First-principles data

At the PET-MAD-S 1.6 (machine-learned potential) level, KLiHgF6 (P312) shows a stiffness matrix element C44 of 13.24 GPa, a ν_H of 0.331, a longitudinal acoustic velocity (polycrystalline average) of 3.290 km/s, a polycrystalline transverse sound velocity of 1.655 km/s and a Debye temperature Θ_D from the average sound velocity of 218.8 K. According to GAM, CdSnSb2 (I-42d) has a stiffness matrix element C44 of 22.10 GPa, a ν_H of 0.265, a longitudinal acoustic velocity (polycrystalline average) of 3.202 km/s, a polycrystalline transverse sound velocity of 1.811 km/s and a Debye temperature Θ_D from the average sound velocity of 177.9 K. At the PET-OMat-S+D3(BJ) (machine-learned potential) level, Li4CuCl5 (R3m, #160) shows a stiffness matrix element C44 of 7.56 GPa and a ν_H of 0.379. At the PBEsol level, Mg2NiCu (Fm-3m, #225) shows a stiffness matrix element C44 of 71.15 GPa and a ν_H of 0.308. According to PBEsol, Cd2HgSSe2 (I-4m2, #119) has a stiffness matrix element C44 of 22.49 GPa, a ν_H of 0.373, a longitudinal acoustic velocity (polycrystalline average) of 3.480 km/s, a polycrystalline transverse sound velocity of 1.567 km/s and a Debye temperature Θ_D from the average sound velocity of 174.8 K. According to PET-OMat-S (machine-learned potential), CrRu2 (P63/mmc, #194) has a stiffness matrix element C44 of 104.3 GPa, a ν_H of 0.296, a longitudinal acoustic velocity (polycrystalline average) of 6.443 km/s, a polycrystalline transverse sound velocity of 3.468 km/s and a Debye temperature Θ_D from the average sound velocity of 487.3 K. At the PET-MAD-S 1.6 (machine-learned potential) level, ordered In0.5Ga0.5F3 (R-3, #148) shows a stiffness matrix element C44 of 53.00 GPa, a ν_H of 0.122, a longitudinal acoustic velocity (polycrystalline average) of 4.030 km/s, a polycrystalline transverse sound velocity of 2.643 km/s and a Debye temperature Θ_D from the average sound velocity of 367.9 K. According to MACE-MPA-0 (machine-learned potential), Ti3Ru2 (P4/mmm, #123) has a stiffness matrix element C44 of 74.55 GPa, a ν_H of 0.305, a longitudinal acoustic velocity (polycrystalline average) of 6.373 km/s, a polycrystalline transverse sound velocity of 3.376 km/s and a Debye temperature Θ_D from the average sound velocity of 455.1 K. At the PET-MAD-S 1.6 (machine-learned potential) level, Y5Cu4Ga (P4/mmm, #123) shows a stiffness matrix element C44 of 32.31 GPa, a ν_H of 0.298, a longitudinal acoustic velocity (polycrystalline average) of 4.277 km/s, a polycrystalline transverse sound velocity of 2.294 km/s and a Debye temperature Θ_D from the average sound velocity of 275.8 K. According to EAM (force field), Ta5W4Al (P4/mmm, #123) has a stiffness matrix element C44 of 100.3 GPa, a ν_H of 0.319, a longitudinal acoustic velocity (polycrystalline average) of 4.397 km/s, a polycrystalline transverse sound velocity of 2.266 km/s and a Debye temperature Θ_D from the average sound velocity of 293.4 K. According to PET-OMat-S (machine-learned potential), Hf4AlC3 (P63/mmc, #194) has a stiffness matrix element C44 of 116.2 GPa and a ν_H of 0.207. At the MACE-MPA-0 (machine-learned potential) level, rutile-type iridium oxide shows a stiffness matrix element C44 of 99.91 GPa and a ν_H of 0.356. At the SevenNet-l3i5 (machine-learned potential) level, Rh3Ni4 (I4/mmm) shows a stiffness matrix element C44 of 135.1 GPa, a ν_H of 0.348, a longitudinal acoustic velocity (polycrystalline average) of 5.844 km/s, a polycrystalline transverse sound velocity of 2.822 km/s and a Debye temperature Θ_D from the average sound velocity of 407.2 K. At the SevenNet-0 (machine-learned potential) level, MgHfNi (P-62m, #189) shows a stiffness matrix element C44 of 32.73 GPa, a largest normal-mode wavenumber at the simulation cell's Brillouin-zone center of 279.7 1/cm, a ν_H of 0.454, a longitudinal acoustic velocity (polycrystalline average) of 3.818 km/s, a polycrystalline transverse sound velocity of 1.106 km/s and a Debye temperature Θ_D from the average sound velocity of 146.1 K. According to SevenNet-l3i5 (machine-learned potential), Y2ZnAl (P4/mmm) has a stiffness matrix element C44 of 33.98 GPa, a ν_H of 0.350, a longitudinal acoustic velocity (polycrystalline average) of 4.372 km/s, a polycrystalline transverse sound velocity of 2.100 km/s and a Debye temperature Θ_D from the average sound velocity of 246.3 K. According to PET-OMAD-S (machine-learned potential), Y3CuAl3Ge2 (P-62m, #189) has a stiffness matrix element C44 of 71.45 GPa, a ν_H of 0.268, a longitudinal acoustic velocity (polycrystalline average) of 5.159 km/s, a polycrystalline transverse sound velocity of 2.903 km/s and a Debye temperature Θ_D from the average sound velocity of 359.7 K.